Computed values

SevenNet-l3i5 (machine-learned potential) gives MgAuIn (space group F-43m, cubic) a lowest zone-center optical phonon frequency (negative if imaginary) of 110.1 1/cm.

HSE06 hybrid DFT gives CaMgGa₃ (space group I-4m2, tetragonal) (at the lattice parameters of CaZnGa₃) a lowest zone-center optical phonon frequency (negative if imaginary) of 96.05 1/cm.

GGA-PBEsol predicts that ZrSi₃C₄ (space group Amm2, orthorhombic) has a lowest zone-center optical phonon frequency (negative if imaginary) of 146.7 1/cm, a mean clamped-ion dielectric constant of 10.87 and a polarization-averaged long-wavelength refractive index of 3.297.

SevenNet-0 (machine-learned potential) gives TaTiNb₄Si₄ (space group P4/m, tetragonal) a lowest zone-center optical phonon frequency (negative if imaginary) of 68.57 1/cm.

HSEsol gives Co₂CuAl (space group Fm-3m, cubic) (remark: doubtful) a lowest zone-center optical phonon frequency (negative if imaginary) of 187.0 1/cm.

r2SCAN meta-GGA gives ordered In₀.₈Al₀.₂P₀.₆Sb₀.₄ (space group Imm2, orthorhombic) (at the lattice parameters of In₄AlAs₃Sb₂) a lowest zone-center optical phonon frequency (negative if imaginary) of 39.28 1/cm.

GGA-PBEsol gives GaAl₂B₂As₅ (space group R3m, rhombohedral) a lowest zone-center optical phonon frequency (negative if imaginary) of 49.61 1/cm, a lattice thermal conductivity at 300 K, averaged over x, y and z of 23.12 W/(m K), a lattice thermal conductivity perpendicular to the c axis at 300 K of 27.39 W/(m K) and a mean phonon thermal conductivity κph at 300 K, excluding phonon-isotope scattering of 23.50 W/(m K).

HSE06 hybrid DFT predicts that CrB-type ZrSi (under biaxial strain of +2% in the (010) plane) has a lowest zone-center optical phonon frequency (negative if imaginary) of 145.1 1/cm.

MACE-MPA-0 (machine-learned potential) gives W₃Ir₅ (space group Amm2, orthorhombic) a lowest zone-center optical phonon frequency (negative if imaginary) of 96.43 1/cm.

Stillinger-Weber (force field) predicts that CdHgZnTe₃ (space group P3m1, trigonal) has a lowest zone-center optical phonon frequency (negative if imaginary) of 38.72 1/cm.

MACE-MPA-0 (machine-learned potential) gives MoNi (space group Pmma, orthorhombic) a lowest zone-center optical phonon frequency (negative if imaginary) of 51.20 1/cm.

GGA-PBEsol predicts that ZnSiAs₂ (space group R3m, rhombohedral) (under biaxial strain of +1% in the (11-20) plane) has a lowest zone-center optical phonon frequency (negative if imaginary) of 62.16 1/cm.

r2SCAN meta-GGA predicts that MnAl2Si (space group P63/mmc) has a lowest zone-center optical phonon frequency (negative if imaginary) of 162.0 1/cm.

GGA-PBEsol predicts that ZnCoP₂O₇ (space group P1, triclinic) has a lowest zone-center optical phonon frequency (negative if imaginary) of 92.06 1/cm.

PET-OMat-S (machine-learned potential) predicts that ordered NiIn₀.₂₅Al₀.₇₅ (space group P4/mmm, tetragonal) has a lowest zone-center optical phonon frequency (negative if imaginary) of 86.75 1/cm.

GGA-PBEsol predicts that Al₂Si₂S₃O₃ (space group P1, triclinic) has a lowest zone-center optical phonon frequency (negative if imaginary) of 175.7 1/cm, a mean clamped-ion dielectric constant of 5.493 and a polarization-averaged long-wavelength refractive index of 2.344.

GGA-PBEsol gives K3MgCoBiO6 (space group C2) a lowest zone-center optical phonon frequency (negative if imaginary) of 109.2 1/cm.

optB88-vdW predicts that Ga₃BP₄ (space group P-4m2, tetragonal) has a lowest zone-center optical phonon frequency (negative if imaginary) of 110.2 1/cm.

r2SCAN meta-GGA gives Ta₇Pt (space group I4/mmm, tetragonal) (uniaxial strain ε = -1.5% along [100]) a lowest zone-center optical phonon frequency (negative if imaginary) of 99.75 1/cm.

GGA-PBEsol gives ordered Mg₀.₆Zn₀.₄Te (space group I-4m2, tetragonal) (uniaxial strain ε = +0.75% along [001]) a lowest zone-center optical phonon frequency (negative if imaginary) of 31.62 1/cm, a mean clamped-ion dielectric constant of 6.819, a polarization-averaged long-wavelength refractive index of 2.611 and a birefringence n∥ − n⊥ relative to the optic axis of -0.036.

GGA-PBEsol gives Ti₃VC₂Ge₂ (space group P3m1, trigonal) a lowest zone-center optical phonon frequency (negative if imaginary) of 101.2 1/cm, a phonon-limited in-plane resistivity ρab at 300 K of 25.25 μΩ cm, a ρc (phonon-limited, 300 K) of 41.92 μΩ cm and an electron mean free path at 300 K of 5.178 nm.

HSE06 hybrid DFT gives Ru₃Zn (space group I4/mmm, tetragonal) a lowest zone-center optical phonon frequency (negative if imaginary) of 113.6 1/cm.

HSE06 hybrid DFT gives Nb₄Mo₃Pt (space group Pmmm, orthorhombic) (under biaxial strain of +3% in the (001) plane) a lowest zone-center optical phonon frequency (negative if imaginary) of 77.50 1/cm.

MACE-MPA-0 (machine-learned potential) gives MgTlO₆I (space group P312, trigonal) (at a pressure of 4 GPa) a lowest zone-center optical phonon frequency (negative if imaginary) of 97.90 1/cm.